Computed values

2H-AlN, neutral N-site vacancy, biaxial ε∥ = -0.5% on (0001), 36 atoms/cell
functional: GGA-PBEsol
average nearest-neighbor outward relaxation at the defect site: -0.018 angstrom
displacement d_max of the most displaced host atom: 0.069 angstrom

Bi2Se2IBr (space group Pmn2_1, no. 31)
functional: PET-OMAD-S (machine-learned potential)
Debye temperature from elastic wave velocities: 109.6 K